r²SCAN run on Ta2Ba5O10 (Cmc2_1) finished: density = 6.88 g/cm³
r2SCAN+rVV10 shifted to the HSE06 gap run on PbTl3Cs3Br8 (R-3m) finished: onset of direct absorption at 1 per μm = 4.33 eV, theoretical onset above band gap = 0.38 eV, onset of direct absorption at 10 per μm = 4.88 eV, direct absorption at 589 nm = 0.00 per μm, efficiency of an ideal solar cell 0.5 μm thick by direct absorption = 0.0 %